First-principles data

## Ge(001)-(2×1)-H surface with the in-plane lattice strained −3.0% from its unstrained value, reaction H* + H* → H2(g) (recombinative desorption; both atoms leave one Ge atom) with both atoms from the first of two neighbouring top atoms that aren't dimerised (GeH-H and GeH-H), in-plane supercell area 2.41 nm²
r2SCAN+rVV10 results
change in activation barrier due to zero-point energy: -0.12 eV
zero-point vibrational contribution to the energy of reaction to the separated products: -0.13 eV

## Si(001) 2×1 surface without co-adsorbates, reaction SiH2CH3* → SiH(CH3)* + H* (decomposition of an adsorbed fragment; the group's H moves to a surface Si atom that is bonded to its site, and its Si atom bonds to a surface Si atom that is bonded to its site) at neighbouring atoms of two dimers in one row (Si-SiH2CH3 and Si-H), in-plane supercell area 2.36 nm²
r2SCAN+rVV10 results
remark: a bare dimer is flat rather than buckled in some state
change in activation barrier due to zero-point energy: -0.03 eV
zero-point energy correction to the reaction energy: 0.00 eV

## 4H-SiC(0001) with a single fluorine atom chemisorbed on each first-layer Si atom, etch step (*C)3SiF + HF(g) → (*C)2SiF2 + *CH (HF breaking the Si-C back bond), A_cell = 0.98 nm²
r2SCAN+rVV10 results
remark: on the hexagonally stacked one of this polytype's two terraces
change in zero-point energy from the adsorbed reactant to the transition state: -0.04 eV
ΔZPE (separated reactants → TS): -0.02 eV
zero-point vibrational energy (ZPVE) correction to the pre-reaction adsorption energy: 0.02 eV
zero-point energy difference, product minus isolated reactants: 0.12 eV

## α-quartz SiO2(0001) with 9.7 × 10¹⁴ F atoms/cm², etch step (*O)2SiF2 + CH3F(g) → (*O)SiF3 + *OCH3 (CH3F breaking the Si-O back bond), A_cell = 1.44 nm²
r2SCAN+rVV10 results
change in zero-point energy from the adsorbed reactant to the transition state: -0.03 eV
ΔZPE (separated reactants → TS): 0.00 eV
zero-point vibrational energy (ZPVE) correction to the pre-reaction adsorption energy: 0.04 eV
zero-point energy difference, product minus isolated reactants: 0.10 eV

## H-covered Si(001)-2×1 with unrebonded SB steps, reaction H* + H* → H2(g) (recombinative desorption) at two neighbouring atoms of a step's edge (Si-H and Ge-H), 4.73 nm² cell
r2SCAN+rVV10 results
change in activation barrier due to zero-point energy: -0.08 eV

## AlN(10-10) surface terminated by one OH per top-layer Al and one H per top-layer N, reaction O-H* + SiMe3(NMe2) → O-SiMe3* + HNMe2 (first ligand exchange), in-plane supercell area 0.93 nm²
r2SCAN+rVV10 results
difference in zero-point energy between the transition state and the adsorbed state: 0.01 eV
ZPE(TS) − ZPE(separated reactants): 0.02 eV
zero-point vibrational energy (ZPVE) correction to the adsorption energy of the reactant before it reacts: 0.00 eV
ZPE(separated products) − ZPE(separated reactants): 0.05 eV

## amorphous Al2O3 with 7.2 F per nm², ligand transfer F* + SiHCl(CH3)2 → Cl* + SiHF(CH3)2, which hands Cl to a top Al atom (originally bonded to 2 O and 2 F), 1.11 nm² cell
r2SCAN+rVV10 results
remark: one patch of a glass that a learned potential made; the surface is metastable, as it has a lower form
ZPVE correction to the activation barrier from the adsorbed state: -0.03 eV
ΔZPE of the transition state relative to the separated reactants: 0.03 eV
ΔZPE_ads (before reaction): 0.06 eV
ZPVE correction to ΔE_rxn (separated products relative to separated reactants): 0.00 eV

## β-Si3N4(0001) with 6.0 NH2 and 6.0 NH per nm², reaction N-H* + SiMe3(NMe2) → N-SiMe2(NMe2)* + CH4 (first ligand exchange), 1.50 nm² cell
r2SCAN+rVV10 results
difference in zero-point energy between the transition state and the adsorbed state: -0.06 eV
ZPE(TS) − ZPE(separated reactants): -0.05 eV
zero-point vibrational energy (ZPVE) correction to the adsorption energy of the reactant before it reacts: 0.01 eV
ZPE(separated products) − ZPE(separated reactants): -0.03 eV

## bare GaN(10-10), reaction SiMe3(NMe2) → SiMe3* + NMe2* (dissociative adsorption), 0.99 nm² cell
r2SCAN+rVV10 results
difference in zero-point energy between the transition state and the adsorbed state: -0.02 eV
ZPE(TS) − ZPE(separated reactants): -0.03 eV
zero-point vibrational energy (ZPVE) correction to the adsorption energy of the reactant before it reacts: 0.00 eV
zero-point vibrational contribution to the energy of reaction, with the separated reactants as the zero of energy and the product as the final state: -0.01 eV

## bare amorphous HfO2, etch step *Hf + *OH + HCl(g) → *Hf-Cl + H2O(g) (HCl turning OH into H2O; once the site has reacted with 1 HCl), 1.19 nm² cell
r2SCAN+rVV10 results
remark: one patch of a glass that a learned potential made
ZPVE correction to the activation barrier from the adsorbed state: -0.04 eV
ΔZPE of the transition state relative to the separated reactants: 0.00 eV
ΔZPE_ads (before reaction): 0.04 eV
ZPVE correction to ΔE_rxn (separated products relative to separated reactants): 0.04 eV

## fluorinated anatase TiO2(101) surface bearing 10.3 F per nm², ligand transfer F* + TiCl4 → Cl* + TiFCl3, which hands Cl to a top Ti atom (originally bonded to 4 O and 2 F), 1.16 nm² slab cell
r2SCAN+rVV10 results
ZPVE correction to the activation barrier from the adsorbed state: -0.01 eV
ΔZPE of the transition state relative to the separated reactants: 0.01 eV
ΔZPE_ads (before reaction): 0.01 eV
ZPVE correction to ΔE_rxn (separated products relative to separated reactants): 0.00 eV

## Ti(0001) with 0.8 I per nm² on its terrace, etch step *TiI + *I → TiI2(g) (the Ti is an adatom, and takes I from the terrace), 1.19 nm² cell
r2SCAN+rVV10 results
remark: r2SCAN+rVV10's magnetism here may be an artefact; the saddle may be that of another motion
change in zero-point energy from initial state to transition state: -0.01 eV